Simulation summary

[HSE06 ΔSCF] amorphous Al2O3 on amorphous In3GaZn2O8, Zn atom (bonded to 2 O at 1.92 to 2.04 Å and 1 In at 2.60 Å; 1.5 Å from the defect's centre; 2.5 Å into the amorphous In3GaZn2O8 from the interface) at an O vacancy (charge 0; 2.8 Å into the amorphous In3GaZn2O8 from the interface) in a stack (remark: atoms' shifts narrowly missed their lab check; one small model of the interface; includes a wider rearrangement of the stack): Zn 2p CLS vs. mean BE inside defect-free a-In3GaZn2O8 = -0.04 eV
[LAK ΔSCF on r2SCAN geometries] amorphous InGaZnO4 with a low mass density of 5.24 g cm⁻³, Zn atom (with a share of the trapped electrons; neighbours O at 1.92 and 1.95 Å; nearest metal In at 2.53 Å; 2.09 Å from the defect) at an O vacancy (charge 0; the missing O was bonded to 2 In and 1 Zn; nearest metals In at 1.8 Å, Zn at 2.1 Å, In at 2.5 Å, Ga at 3.1 Å and Ga at 3.6 Å) (remark: not checked against measurements; a learned potential made the glass): Zn 2p core-level shift (CLS) from the mean Zn binding energy in the pristine film = 0.60 eV
[HSE06 ΔSCF] model 2 of an amorphous SiO2 film on amorphous InGaZnO4, Zn atom (bonded to 3 O at 1.94 to 2.08 Å and 1 N at 2.07 Å; bonded to the added N; 1.4 Å into the amorphous InGaZnO4 from the interface) at N on O's site with added H (charge +4; spin moment 2 μB; 2.6 Å into the amorphous InGaZnO4 from the interface) in a stack (remark: atoms' shifts narrowly missed their lab check; one small model of the interface; the mean of any spin-split line; includes a wider rearrangement of the stack): ΔEB(Zn 2p) relative to the same atom in the defect-free system = 1.47 eV
[LAK ΔSCF on r2SCAN geometries] non-crystalline In–Ga–Zn oxide with [In]:[Ga]:[Zn] = 1:3:6, Zn atom (neighbours O at 1.85, 1.88 and 1.93 Å; nearest metal Zn at 2.81 Å; 2.71 Å from the defect) at interstitial H (charge +1; as a hydroxyl; nearest metals Ga at 2.4 Å, Zn at 2.6 Å, Zn at 2.7 Å, Zn at 2.8 Å and Ga at 3.2 Å) (remark: not checked against measurements; a learned potential made the glass; without the cell's charged background, about 0.2 eV higher per unit of positive charge): Zn 2p core-level shift (CLS) from the mean Zn binding energy in the pristine film = 0.41 eV
[PBEsol ΔSCF on r2SCAN geometries] wurtzite ZnO in P63mc, F on O's site, charge +1, atom: Zn with 3 O at 1.92 to 1.93 Å and 1 F at 2.17 Å, 2.2 Å from the defect (remark: such values missed their lab check, which had only other elements): binding-energy shift of the Zn 2p photoemission peak from its position in the defect-free material = 0.90 eV
[r2SCAN ΔSCF] amorphous oxide of Ga and Zn in the atomic ratio 1:5, Zn atom (neighbours O at 1.97, 2.03 and 2.30 Å; H at 1.56 Å; nearest metal Zn at 2.70 Å; 1.56 Å from the defect) at interstitial H (charge -1; as H on metal; nearest metals Zn at 1.6 Å, Zn at 2.7 Å, Zn at 2.8 Å, Zn at 3.0 Å and Zn at 3.2 Å) (remark: not checked against measurements; a learned potential made the glass; usually not the lowest form at this charge; includes a lasting rearrangement of the glass; without the cell's charged background, about 0.2 eV higher per unit of positive charge): Zn 2p core-level shift (CLS) from the mean Zn binding energy in the pristine film = 0.34 eV
[r2SCAN ΔSCF] amorphous In-Ga-Zn oxide (In:Ga:Zn = 2:1:1), Zn atom (neighbours O at 1.94, 2.04 and 2.06 Å; H at 1.65 Å; nearest metal Zn at 2.82 Å; 1.65 Å from the defect) at an O vacancy holding one H (charge +1; as H on metal; the missing O was bonded to 2 In and 2 Zn; nearest metals Zn at 1.8 Å, Zn at 2.0 Å, In at 2.3 Å, In at 2.6 Å and Ga at 3.4 Å) (remark: not checked against measurements; a learned potential made the glass; without the cell's charged background, about 0.2 eV higher per unit of positive charge): Zn 2p core-level shift (CLS) from the mean Zn binding energy in the pristine film = 0.83 eV
[r2SCAN ΔSCF] non-crystalline In–Ga–Zn oxide with [In]:[Ga]:[Zn] = 1:1:4, Zn atom (neighbours O at 1.89, 1.90 and 1.95 Å; nearest metal Zn at 3.11 Å; 2.48 Å from the defect) at an O vacancy (charge +2; the missing O was bonded to 1 In and 3 Zn; nearest metals In at 1.6 Å, Zn at 2.5 Å, Zn at 2.5 Å, Zn at 2.7 Å and Ga at 3.0 Å) (remark: not checked against measurements; a learned potential made the glass; without the cell's charged background, about 0.2 eV higher per unit of positive charge): Zn 2p core-level shift (CLS) from the mean Zn binding energy in the pristine film = 0.79 eV
[LAK ΔSCF on r2SCAN geometries] amorphous oxide of In and Zn in the atomic ratio 1:5, Zn atom (neighbours O at 1.93, 1.96 and 2.00 Å; H at 1.72 Å; nearest metal Zn at 2.65 Å; 1.72 Å from the defect) at interstitial H (charge -1; as H on metal; nearest metals Zn at 1.7 Å, Zn at 1.9 Å, Zn at 2.3 Å, Zn at 2.6 Å and Zn at 3.1 Å) (remark: not checked against measurements; a learned potential made the glass; usually not the lowest form at this charge; without the cell's charged background, about 0.2 eV higher per unit of positive charge): Zn 2p core-level shift (CLS) from the mean Zn binding energy in the pristine film = 0.24 eV
[r2SCAN ΔSCF] non-crystalline In–Ga–Zn oxide with [In]:[Ga]:[Zn] = 2:2:1, Zn atom (with a share of the trapped electrons; neighbours O at 2.02, 2.09 and 2.22 Å; nearest metal Zn at 2.50 Å; 5.04 Å from the defect) at interstitial H (charge -1; as a hydroxyl; nearest metals Ga at 2.4 Å, Zn at 2.6 Å, Zn at 2.6 Å, In at 2.8 Å and Ga at 2.9 Å) (remark: not checked against measurements; a learned potential made the glass; it may ionize in a larger cell; metals trap two of the electrons, and in HSE06 such forms are almost never as stable as charge +1; without the cell's charged background, about 0.2 eV higher per unit of positive charge): Zn 2p core-level shift (CLS) from the mean Zn binding energy in the pristine film = -0.21 eV
[LAK ΔSCF on r2SCAN geometries] amorphous In-Ga-Zn oxide (In:Ga:Zn = 1:1:2), Zn atom (neighbours O at 1.97, 2.03 and 2.11 Å; H at 1.64 Å; nearest metal Zn at 2.77 Å; 1.64 Å from the defect) at interstitial H (charge -1; as H on metal; nearest metals Zn at 1.6 Å, Zn at 1.9 Å, Zn at 2.6 Å, Ga at 2.8 Å and Zn at 3.2 Å) (remark: not checked against measurements; a learned potential made the glass; usually not the lowest form at this charge; without the cell's charged background, about 0.2 eV higher per unit of positive charge): Zn 2p core-level shift (CLS) from the mean Zn binding energy in the pristine film = 0.73 eV
[LAK ΔSCF on r2SCAN geometries] non-crystalline In–Ga–Zn oxide with [In]:[Ga]:[Zn] = 10:1:1, Zn atom (neighbours O at 1.87, 1.91, 1.96 and 2.12 Å; nearest metal In at 3.01 Å; 2.76 Å from the defect) at interstitial H (charge +1; as a hydroxyl; nearest metals In at 2.5 Å, In at 2.6 Å, Zn at 2.8 Å, In at 3.1 Å and Ga at 3.3 Å) (remark: not checked against measurements; a learned potential made the glass; without the cell's charged background, about 0.2 eV higher per unit of positive charge): Zn 2p core-level shift (CLS) from the mean Zn binding energy in the pristine film = 0.37 eV